NiCu2 [P-3m1], point defect Cu(Ni)^{×}, 27-atom host supercell, Cu-rich regime
functional: PBEsol
ΔE_f: 0.04 eV

Sr2RuGa [R3m], point defect Ga(Ru)^{×}, pure-element reservoirs, 28-atom supercell
functional: HSE06
remark: doubtful: it includes the strain energy of another functional's geometry
ΔE_f: -0.69 eV